First-principles data

bare TiN(100) surface, full inhibitor layer of benzotriazole (bound by benzotriazole → C6H4N3* + ½ H2), lateral cell area 1.78 nm², 5.0 molecules per square nanometre by RPBE//r2SCAN+rVV10 (remark: r2SCAN+rVV10 missed its lab check on layers' densities and losses; its electronic state is in doubt) -> mean reaction energy per molecule -0.06 eV, reaction energy of putting back the most weakly held molecule 2.09 eV
amorphous Ga$_{2}$O$_{3}$ containing one interstitial O$_{2}$ molecule, site bordering a void, geometry at charge 0: spin-triplet O$_{2}$, both O atoms without metal bonds by DD-PBE0 (remark: a learned potential made the glass; not checked against measurements, and a related check on crystals missed; one site in one model) -> transition level below conduction band (0/-2) 1.65 eV, transition level below conduction band (0/-1) 1.64 eV, transition level below conduction band (-1/-2) 1.66 eV
elementary step SiF2I2* + * → SiFI2* + F* on tetragonal WSi2(112) with Si termination by rev-vdW-DF2 (remark: not checked against measurements; the surface itself rearranges) -> reaction energy (each species adsorbed separately) -1.44 eV
HfZrO$_{4}$ (space group Pc), Ti at the Hf position, polar orthorhombic phase, Hf and Zr in alternate (001) planes, charge +2, spin 1, about C1 symmetry, nucleus: Ti with 7 O at 1.90 to 2.21 Å, part of the defect, 2.21 Å from the atom with the most spin by DD-PBE0 on HSE06 geometries (remark: transition-metal guests' couplings missed their lab check; a lower, rearranged state exists; the orbital term is left out, and may be large) -> axial ⁴⁷Ti hyperfine coupling b (A∥ = a + 2b) 0.10 MHz
Cl adatom on free-standing monolayer black phosphorus by rev-vdW-DF2 -> most stable charge with Fermi level in mid gap 0.00 e
amorphous In-Ga-Zn oxide (In:Ga:Zn = 5:1:6), In atom (bonded to 6 O; 3.64 Å from the defect) at interstitial H (charge +1; as a hydroxyl; nearest metals Zn at 2.4 Å, Zn at 2.6 Å, In at 2.7 Å, In at 2.9 Å and Zn at 3.0 Å) by HSE06 on r2SCAN geometries (remark: such values missed their lab check, which had only other elements; a learned potential made the glass) -> quadrupole coupling C_Q of ¹¹⁵In 141 MHz
reaction Ir(MeCp)(chd)* → Ir(cyclo[CH2CHCHCHCHCH])(MeCp)* + H* on Ir(111) precovered with 3.7 NH per nm², 1.61 nm² cell, chd: 1,3-cyclohexadiene by harmonic transition-state theory on r2SCAN+rVV10//rev-vdW-DF2 (remark: the same calculation in rev-vdW-DF2 missed its lab check on clean surfaces' barriers; the barrier may be too high, as the path starts above the reactants' lowest state; the layer rearranges into a higher form than its reference, and a lower one may exist; the search may have missed a lower arrangement of the layer; may be too fast, as any rise to the separated fragments isn't counted) -> log10 of the forward rate constant in s⁻¹ (200 °C) 0.4, log10 of the forward rate constant in s⁻¹ (300 °C) 2.5, log10 of the forward rate constant in s⁻¹ (400 °C) 4.0, log10 of the reaction probability per collision from the gas (300 °C, if the layer doesn't block it) -5.4
low-density amorphous structure of InGaZnO$_{4}$ at 4.75 grams per cubic centimetre, Zn atom (neighbours O at 1.89, 2.04, 2.04 and 2.14 Å; nearest metal Ga at 2.70 Å), quenched sample no. 8, free of defects by r2SCAN ΔSCF (remark: not checked against measurements; a learned potential made the glass) -> core-level Zn 2p binding-energy shift (relative to its element's mean in the defect-free film) 0.56 eV
reaction cyclo[CH$_{2}$CH$_{2}$CH$_{2}$CH$_{2}$CH$_{2}$]* → cyclo[CH$_{2}$CH$_{2}$CH$_{2}$CH$_{2}$CH]* + H* on Si-terminated CoSi$_{2}$(111) by harmonic transition-state theory on r2SCAN+rVV10//rev-vdW-DF2 (remark: the same calculation in rev-vdW-DF2 missed its lab check on barriers) -> log10 of the forward rate constant in s⁻¹ (200 °C) 3.4, log10 of the forward rate constant in s⁻¹ (300 °C) 4.8, log10 of the forward rate constant in s⁻¹ (400 °C) 5.9, log10 of the backward rate constant in s⁻¹ (300 °C, per site at unit coverages) 2.0, log10 of the reaction probability per collision from the gas (300 °C) -7.6
non-crystalline In–Ga–Zn oxide with [In]:[Ga]:[Zn] = 1:3:6, O atom (bonded to 1 In, 1 Ga and 2 Zn; 3.83 Å from the defect) at an O vacancy (charge 0; the missing O was bonded to 1 In, 2 Ga and 1 Zn; nearest metals Ga at 1.7 Å, Ga at 1.7 Å, Zn at 1.8 Å, In at 2.7 Å and Ga at 3.2 Å) by DFT (r2SCAN) (remark: not checked against measurements; a learned potential made the glass; with the core hole its sign may differ) -> initial-state O 1s binding-energy shift (relative to its element's mean in the defect-free film) 0.23 eV, initial-state O 1s binding-energy shift (relative to the same atom without the defect) 0.03 eV
gas-phase reaction Hf(CH3O)(MeCp)2(CH3) → Hf(cyclo[C(CH2)CHCHCHCH])(MeCp)(CH3) + CH3OH by r2SCAN-D4//PBE0-D3(BJ) (remark: not checked against measurements) -> reaction enthalpy at 298 K 236.3 kJ/mol
single Mo adatom on Si(100)-(2×1):F (1 F per Si dimer atom), not restricted to non-reactive adsorption by DFT (PBEsol) (remark: the same calculation in r2SCAN+rVV10 missed its lab check; an atom lies within the surface; it reacts with the surface, and a lower structure may well be missing) -> binding energy against the free atom (positive if bound) 4.39 eV